First-principles data

[r2SCAN with HSE06 band edges] NiSb2/4H-SiC(0001) interface (remark: this method failed its lab check): barrier height ΦBn = 1.30 eV, barrier height ΦBp = 1.83 eV
[r²SCAN] Mo2B/Si(110) interface: interface energy per unit area = 1.24 J m-2
[r2SCAN+rVV10 with HSE06 band edges] Zn2SnO4(101) (Imma) [spinel (111)]/K3Sb(10-10) (P63/mmc) junction: VBO (Zn2SnO4 − K3Sb) = -2.95 eV, CBO (Zn2SnO4 − K3Sb) = -1.00 eV
[r²SCAN] Tl/GaN(10-10) interface: interface energy per unit area = 1.55 J m-2
[r2SCAN+rVV10] Sb(0001)/PbI2 monolayer junction: work of separation without relaxation = 0.174 J m-2, interlayer distance = 3.625 Å, WF of the contact = 4.351 eV, vacuum level change (sheet-covered minus bare surface) = -0.122 eV
[r²SCAN] W/CdTe(110) interface: interface energy per unit area = 2.09 J m-2
[r2SCAN with HSE06 band edges] NbIr/AlGaN2(000-1) interface (remark: this method failed its lab check): barrier height ΦBn = 1.43 eV, barrier height ΦBp = 2.76 eV
[r2SCAN with HSE06 band edges] largely disordered Lu3Ru/a-HfO2 gate stack, with 7 O/nm² at the interface (remark: a learned potential made the glass; doubtful): barrier height ΦBp = 4.588 eV